Computed values

amorphous-phase InGaZnO₄, 12 O atoms (those within 4 Å of the defect) at an O vacancy holding one H (charge -1; as H on metal; the missing O was bonded to 3 In and 1 Zn; nearest metals Zn at 1.6 Å, In at 2.0 Å, In at 2.3 Å, In at 2.5 Å and Ga at 3.6 Å) by DFT (r2SCAN) (remark: not checked against measurements; a learned potential made the glass; metals trap two of the electrons, and in HSE06 such forms are almost never as stable as charge +1; without the cell's charged background, about 0.2 eV higher per unit of positive charge) => average defect-induced change in the initial-state O 1s binding energy of the same atoms -0.10 eV